1. cubic CaF<sub>2</sub>: r²SCAN ε<sub>elec</sub> from r2SCAN 2.20 [experiment: electronic permittivity 2.06 (fluorite, above 10^12 Hz)]